Ge1 Hf1 Si1 in F222, No. 22 by DFT (r2SCAN) => volume 16.8 Å³ per atom